First-principles data

At the PBEsol level, Ta self-diffusion along the Σ7 (321)[-111] symmetric tilt grain boundary in bcc Ta (remark: the same calculation in r2SCAN missed its lab check; metastable, as the host can rebuild around the defect) shows a Ta self-interstitial migration energy along [-111] of 0.51 eV.